Calculated properties

We ran ωB97X-D3(BJ) on gaseous Zr(NMe2)3(O2CH) (name: tris(dimethylamido)(formato)zirconium) and found that its narrowest N–Zr–O angle is 90 deg, its θ_max(N–Zr–O) is 146 deg and its angle O-Zr-O is 57 deg.